Computed values

[DFT-r2SCAN] Bi2SnCd (P4/mmm, #123): formation enthalpy = 0.2 eV atom⁻¹
[RPA@r2SCAN] BiInCsH (P3m1, #156): formation enthalpy = -0.3 eV atom⁻¹
[DFT-r2SCAN] Al2GaB2P5 (R3m, #160): formation enthalpy = -0.3 eV atom⁻¹
[DFT-r2SCAN] Ba2Y2S5 (Ima2) (remark: doubtful: it includes the strain energy of another functional's geometry): formation enthalpy = -2.4 eV atom⁻¹
[DFT-PBEsol] SrCaZn2Cl8 (I-4): formation enthalpy = -1.8 eV atom⁻¹
[LAK] GaAuSTe (Cc, #9) (remark: doubtful: it includes the strain energy of another functional's geometry): formation enthalpy = -0.5 eV atom⁻¹
[DFT-HSE06] Al3GaP3Sb (R3m, #160): formation enthalpy = -0.5 eV atom⁻¹
[MS2] Ag2InAsSe4 (I-4) (remark: doubtful: it includes the strain energy of another functional's geometry): formation enthalpy = -0.1 eV atom⁻¹